Calculated properties

| formula | system | theory | remark | reaction energy for formation from 0.667 TiO2 (rutile) + 0.333 GeO2 (rutile) [meV per formula unit] |
|---|---|---|---|---|
| rutile-type TiO2–GeO2 superlattice with (110) interfaces | 2 and 1 cation planes in turn, stress-free | DFT-LDA | not checked against measurements | 21.5 |